First-principles data

adsorbate-free Cu(100) surface, ordered monolayer of the thiol C12H10S (R-SH → RS* + ½ H2, R = biphenyl-4-yl), 5.26 molecules per nm², 2 per cell
functional: BEEF-vdW on rev-vdW-DF2 geometries
remark: not checked against measurements; without the metal adatoms that real thiolates bind
reaction energy per molecule (from the uncoated surface and the gas, negative if favourable): -1.12 eV

pristine α-Al2O3(0001), ordered monolayer of the thiol C10H5F17S (R-SH → RS* + H*, R = 1H,1H,2H,2H-perfluorodecyl, H* on a surface anion), 2.04 molecules per nm², 2 per cell
functional: optB88-vdW on rev-vdW-DF2 geometries
remark: not checked against measurements; a surface atom has sunk, which raises the work function, and another form may be as low
reaction energy per molecule (from the uncoated surface and the gas, negative if favourable): -3.06 eV

bare monoclinic HfO2(-111), ordered monolayer of the carboxylic acid C11H5F17O2 (R-COOH → RCOO* + H*, R = 1H,1H,2H,2H-perfluorodecyl, H* on a surface anion), 2.29 molecules per nm², 1 per cell
functional: optB88-vdW on rev-vdW-DF2 geometries
remark: not checked against measurements
reaction energy per molecule (from the uncoated surface and the gas, negative if favourable): -3.73 eV

adsorbate-free W(110) surface, ordered monolayer of the alcohol C8H18O (R-OH → RO* + ½ H2, R = octyl), 4.04 molecules per nm², 2 per cell
functional: optB88-vdW on rev-vdW-DF2 geometries
remark: not checked against measurements
reaction energy per molecule (from the uncoated surface and the gas, negative if favourable): -2.43 eV